Simulation summary

Ni2 Si2 Tb1 (space group I4/mmm), (100) face, 5.9 Å film / PBEsol / surface energy per unit area: 1.99 J/m2
Sn1 Zr2 (space group Pnma), (001) face, 9.1 Å film / r²SCAN / work function: 3.24 eV